DFT results

Ag4ScY(110) [#123], 10.1 Å film; PET-OMAD-S (machine-learned potential); surface energy γ: 1.06 J/m²
ordered Ga0.6Al0.4P0.6Sb0.4(100) [#44], 4.0 Å film; DFT-PBEsol; surface energy γ: 0.60 J/m²
InPdZr6(100) [#139], 8.8 Å film; PET-OMat-S (machine-learned potential); surface energy γ: 1.36 J/m²
NbO4Rh(010) [#13], 11.4 Å film; DFT-HSE06; surface energy γ: 1.48 J/m²
CoNiPt2(110) [#123], 3.8 Å film; DFT-r2SCAN; surface energy γ: 2.21 J/m²
Ga6Ti5V(001) [#71], 11.7 Å film; r2SCAN+D3(BJ)-ATM; surface energy γ: 1.74 J/m²
GaMgNi2(110) [#123], 4.1 Å film; DFT-r2SCAN; surface energy γ: 1.31 J/m²
Os2Si2Y(100) [#139], 6.2 Å film; DFT (LDA) (remark: doubtful: it includes the strain energy of another functional's geometry); surface energy γ: 2.73 J/m²